Cd2Zn2S3Se (P2), Se-site Sb, site fraction 1/4 | r²SCAN+D3(BJ)-ATM | net magnetic moment of the simulation cell (spin only) 1 Bohr magnetons | largest on-site spin moment 0.257 Bohr magnetons
Mg2GeO4 (Fd-3m), Cu substituting for Ge, 12.5% Cu | r²SCAN | net magnetic moment of the simulation cell (spin only) 3 Bohr magnetons | largest on-site spin moment 1.104 Bohr magnetons